According to RPBE, Cl at the Σ19 (116)[1-10] symmetric tilt grain boundary in bcc Mo (one solute per 0.61 nm² of boundary area) (remark: only its sign in r2SCAN was checked against measurements) has a Rice-Wang change in the work of separation per solute atom (negative if embrittling) (solute at its most stable site on either fracture surface) of -3.42 eV.
According to PBEsol, Ag-doped Σ3 (111)[1-10] symmetric tilt grain boundary of fcc Cu (one solute per 0.66 nm² of boundary area) (remark: only its sign in r2SCAN was checked against measurements) has a Rice-Wang change in the work of separation per solute atom (negative if embrittling) (solute at its most stable site on either fracture surface) of -0.54 eV.